Computed values

Calculations on a (010) slab of orthorhombic Co$_{5}$FeZr$_{6}$ [Cmmm, no. 65] (d$_{slab}$ = 20.0 Å) with EAM (force field) yield a surface energy of 2.0 J/m2.